{"formula": "single O atom inserted into amorphous Ti42Si8N50", "case": "in one cell, at the most stable site, with nearby atoms Si 1.67, Ti 2.08, Ti 2.23 Å away", "xc": "r²SCAN", "remark": "a most stable site has a host atom moved to another place, and a lower one may have been missed; a learned potential made the glass", "vibrational frequency of O in the fixed host (lowest of three modes) [cm⁻¹]": 261, "vibrational frequency of O in the fixed host (middle of three modes) [cm⁻¹]": 394, "vibrational frequency of O in the fixed host (highest of three modes) [cm⁻¹]": 676}
{"formula": "Co/Rh(110) (single adatom)", "xc": "RPBE", "remark": "the same calculation in r2SCAN+rVV10 missed its lab check on metal adatoms", "adsorption energy from the free atom (negative if bound) [eV]": -3.850}
{"formula": "clean GaAs(110)", "case": "reaction PH3(g) → PH2* + H* (dissociative adsorption; PH2 goes to the In atom and H to the As atom) at two bonded surface atoms (bare In and bare As), 1.35 nm² cell", "xc": "ωB97M-V//r²SCAN+rVV10", "remark": "r2SCAN+rVV10 missed its lab check on barriers", "transition-state energy (relative to the separated reactants) [eV]": 1.03, "reverse barrier [eV]": 1.54}
{"formula": "monoclinic (P21/c) HfO2 with La on 12.5% of the cation sites, Si on 6.25% of the cation sites and compensating vacancies on 3.12% of the O sites", "case": "stress-free, one quasi-random Hf26La4Si2O62 cell", "xc": "r²SCAN+rVV10", "remark": "a more distorted form of the stress-free monoclinic phase is lower", "mean Born effective charge of La [e]": 4.24, "mean Born effective charge of Hf [e]": 5.03, "mean Born effective charge of Si [e]": 4.13, "mean Born effective charge of O [e]": -2.52}